Computed values

ordered Ga0.5Al0.5P(11-20) slab in R-3m, #166, film 3.8 angstroms in thickness by r²SCAN+rVV10 → surface energy 0.97 J/m2
Pb2HgO2Cl2 in C2/m, (110) surface, 11.0 Å film by LDA (remark: doubtful: it includes the strain energy of another functional's geometry) → surface energy 0.59 J/m2
Rb2CuTaSe4 in Fddd, (010) surface, 6.9 Å film by PET-OMat-S+D3(BJ) (machine-learned potential) → surface energy 0.33 J/m2
HfTi4N4 in I4/m, (001) surface, 4.2 Å film by r²SCAN+SOC → surface energy 1.63 J/m2
Y2Pt2In(100) slab in P4/mbm, #127, film 7.7 angstroms in thickness by r²SCAN+SOC → surface energy 1.50 J/m2
V2Al3(001) slab in P4_132, #213, film 10.0 angstroms in thickness by HSE06 (remark: doubtful: it includes the strain energy of another functional's geometry) → surface energy 1.78 J/m2
K2Pd3Te4 in Fmmm, (001) surface, 13.5 Å film by r²SCAN+SOC (remark: doubtful: it includes the strain energy of another functional's geometry) → surface energy 0.08 J/m2
gallium orthoniobate(010) slab in Pnc2, #30, film 7.0 angstroms in thickness by r²SCAN → surface energy 1.81 J/m2
Mo2CoNi2Si4 in P-3m1, (11-20) surface, 3.8 Å film by PBEsol → surface energy 1.94 J/m2
In5Ge(100) slab in Cmmm, #65, film 10.6 angstroms in thickness by MACE-MPA-0 (machine-learned potential) → surface energy 0.27 J/m2
InAl5 in P4/mmm, (110) surface, 6.3 Å film by LDA (remark: doubtful: it includes the strain energy of another functional's geometry) → surface energy 0.89 J/m2
Ir3Rh3Pt(0001) slab in R-3, #148, film 8.8 angstroms in thickness by PBEsol → surface energy 2.42 J/m2
Au2Ag3 in Fdd2, (010) surface, 10.5 Å film by LDA (remark: doubtful: it includes the strain energy of another functional's geometry) → surface energy 1.39 J/m2
SrZrPd2(110) slab in P4/mmm, #123, film 4.8 angstroms in thickness by MACE-MPA-0 (machine-learned potential) → surface energy 0.73 J/m2
RbBa2TaO5(010) slab in Immm, #71, film 12.9 angstroms in thickness by HSE06 → surface energy 0.76 J/m2
Fe2Nb2O7(010) slab in C2/m, #12, film 12.1 angstroms in thickness by PBEsol → surface energy 0.40 J/m2
CsK2At3(10-10) slab in P-3m1, #164, film 18.1 angstroms in thickness by r²SCAN+rVV10 → surface energy 0.33 J/m2
BaNiGe2 in R-3m, (11-20) surface, 4.1 Å film by r²SCAN+rVV10 → surface energy 0.94 J/m2
TiTaMo4(100) slab in Cmmm, #65, film 4.4 angstroms in thickness by r²SCAN+SOC (remark: doubtful: it includes the strain energy of another functional's geometry) → surface energy 2.89 J/m2
Lu2Ni2In in P4/mbm, (100) surface, 10.8 Å film by HISS+SOC (remark: doubtful: it includes the strain energy of another functional's geometry) → surface energy 1.45 J/m2
LiCaBi in Pnma, (100) surface, 11.5 Å film by MACE-MPA-0 (machine-learned potential) → surface energy 0.79 J/m2
VPtGa(100) slab in I4mm, #107, film 9.7 angstroms in thickness by r²SCAN → surface energy 2.06 J/m2
Sr2Cu2Zn(100) slab in Immm, #71, film 4.2 angstroms in thickness by r²SCAN+SOC (remark: doubtful: it includes the strain energy of another functional's geometry) → surface energy 0.64 J/m2
CaYPd4Al2(11-20) slab in P-6m2, #187, film 8.6 angstroms in thickness by mBEEF (remark: doubtful: it includes the strain energy of another functional's geometry) → surface energy 1.24 J/m2